Simulation summary

HfZr4TiN6 (space group Cm), -2.4% (100) biaxial strain by DFT (PBE) → volume per atom 11.4 Å^3/atom
ScInO3 (space group R3c) by DFT (PBE) → electron band mass 0.40 m₀
Ti2HfO5 (space group Cm), +2.4% (001) biaxial strain by DFT (PBEsol) → density of electronic states g(E) within roughly 0.4 eV on either side of the Fermi level 0.413 states/eV per atom, strain energy 14.15 meV atom⁻¹, direction-averaged in-plane stress σ_ip (positive for tension) 7.617 GPa
Ta2Be (space group I4/mcm) by DFT (PBEsol) → volume per atom 14.5 Å^3/atom
FeNiB2 (space group Pmn21), +2% (001) biaxial strain by DFT (PBEsol) → direction-averaged in-plane stress σ_ip (positive for tension) 9.644 GPa
Sc3BSn (space group Pm-3m) by DFT (PBE) → E_f -0.62 eV atom⁻¹
ZrTi6PtSi8 (space group Pm), +0.75% uniaxial strain along [001] by DFT (PBEsol) → theoretical bandgap 0.00 eV
GeSi2N4 (space group Pm), +0.8% (001) biaxial strain by PBE0@PBE → theoretical bandgap 5.64 eV
Ti2VO5 (space group Cmcm) by PBE+U → lattice parameter along the a axis 3.793 Å, b-axis length 9.891 Å, cell parameter along the c axis 10.20 Å
Ba3ZrTi2O9 (space group P4mm), +1.2% uniaxial strain along [100] by DFT (PBEsol) → cell parameter along the c axis 12.08 Å, calculated density 6.158 g/cm3, nearest-neighbor distance averaged over all atoms 2.148 Å, shortest Ti–neighbor distance in the first coordination shell 1.883 Å, distance from titanium to the furthest atom in its first coordination sphere 2.051 Å, mean lateral strain ε_lat -0.350 %
B2 IrZr by DFT (PBEsol) → density of electronic states g(E) within roughly 0.2 eV on either side of the Fermi level 0.893 states/eV per atom, average v_F 6.075 10⁵ m/s
AlBN2 (space group P3m1) by r2SCANh → theoretical bandgap 5.54 eV